{"compound": "Bi1 Sb1 Y2", "space_group": "R-3m", "method": "r2SCAN", "bulk modulus [GPa]": 61}
{"compound": "La5 O18 Sc3 Ti3", "space_group": "P-1", "method": "r2SCAN", "bulk modulus [GPa]": 172}